monoclinic HfO₂, tungsten incorporated on the hafnium sublattice, charge -2, spin 1, about C1 symmetry, nucleus: Hf with 7 O at 2.04 to 2.25 Å, 3.45 Å from the atom with the most spin
functional: PBEsol on HSE06 geometries
remark: hardly checked against measurements for such a metal; this charge is never the stable one; the isotropic part lacks core polarization
A_iso(¹⁷⁷Hf): 15.7 MHz
axial hyperfine constant b of hafnium-177 with A∥ = a + 2b: 0.30 MHz